First-principles data

crystal	symmetry	theory	remark	formation enthalpy [eV/atom]
monoclinic Se4SnZr	C2/m	revTPSS	doubtful: it includes the strain energy of another functional's geometry	-0.8